With DFT-PBEsol, we obtain for the point defect Ni_Al in niobium trialuminide (space group I4/mmm) (D0_22-ordered, aluminum site at Wyckoff 2b) (remark: it's magnetic in only some functionals) a local magnetic moment of the Ni defect atom, positive when parallel to the cell's total moment of 0.00 Bohr magnetons.